DFT results

Compound	System	Method	Remark	Vibrational frequency of O in the fixed host (lowest of three modes) [cm⁻¹]	Vibrational frequency of O in the fixed host (middle of three modes) [cm⁻¹]	Vibrational frequency of O in the fixed host (highest of three modes) [cm⁻¹]
subsurface O interstitial in NiSi(111) (Ni/Si termination)	axes b < a < c, the most weakly bound atom of an adsorbed layer of 10.4 O atoms/nm² (8 per cell), with the others left on the surface, most stable site up to 2.15 Å deep	rev-vdW-DF2	the layer reconstructs the surface, and other reconstructions may be lower; metastable, as a structure with another adatom moved lies lower	262	386	792